Simulation summary

CoTi2P2Cl2 (Cm, no. 8) by DFT (r2SCAN) (remark: doubtful: it includes the strain energy of another functional's geometry) → formation enthalpy -0.94 eV atom⁻¹
VNbO4 (P-4m2) by DFT (PBEsol) → formation enthalpy -2.47 eV atom⁻¹
PdNiGe2 (Pmn21, no. 31) by MACE-MPA-0 (machine-learned potential) → formation enthalpy -0.34 eV atom⁻¹
AgIn2 (R-3m, no. 166) by r²SCAN+rVV10 → formation enthalpy 0.06 eV atom⁻¹
SrSc2ZrO6 (R32, no. 155) by DFT (PBEsol) → formation enthalpy -3.31 eV atom⁻¹
LuIn2Ge (P4/mmm, no. 123) by DFT (PBE) → formation enthalpy -0.33 eV atom⁻¹
Sn2SSe (R-3m) by DFT (PBE) → formation enthalpy -0.41 eV atom⁻¹
V4C3N (Pm-3m, no. 221) by DFT (PBE) (remark: doubtful: it includes the strain energy of another functional's geometry) → formation enthalpy -0.57 eV atom⁻¹